| Formula | Symmetry | Theory | Remark | E<sub>form</sub> [eV per atom] |
|---|---|---|---|---|
| intermetallic ScAg<sub>8</sub> | #139 | optB88-vdW | doubtful: it includes the strain energy of another functional's geometry | -0.1 |
| F1 La1 O3 Se1 | #11 | SevenNet-0 (machine-learned potential) | - | -2.4 |
| Cd1 Cl2 S1 Sn1 | #63 | hybrid DFT (HSE06) | doubtful: it includes the strain energy of another functional's geometry | -0.9 |
| intermetallic MgZrRh | #62 | r²SCAN-L | doubtful: it includes the strain energy of another functional's geometry | -0.5 |